Calculated properties

monoclinic SrTiGeO$_5$ in P2$_1$/c, monoclinic was studied in r2SCAN (remark: doubtful: it includes the strain energy of another functional's geometry), where its formation energy per atom equals -2.86 eV atom⁻¹.
Within PBE, Ti substituting for In in YScInN3 in Imm2 (under -1% of biaxial strain in the (100) plane, 1 in 5) is found to have a lattice parameter a of 3.311 Å, a b-axis lattice constant of 3.347 Å, a length of lattice vector c of 14.03 Å, a mean distance between the dopant and its 6 nearest neighbours of 2.234 Å and a ΔV/V (per-atom volumes) of -0.486 %.